First-principles data

Q: What does B3LYP-D4/C-PCM give for the transition state in the aqueous cleavage of the Ge-Ge bond of Ge(GeH3)3-GeH3 (a cluster model of germanium) by HF2⁻ with NH4⁺ (3 further explicit waters, etchant at 1 mol/L, its parts already together, direct path with no adduct; at this point: Ge-F forms, Ge-Ge breaks and H transfer)?
A: The d(Ge–Ge) for the bond to the leaving group is 3.149 angstrom, the unsigned wavenumber of the imaginary mode is 63 cm⁻¹, the Ge···F distance for the bond being formed is 1.959 angstrom and the bond angle between the attacking and departing groups is 176 °.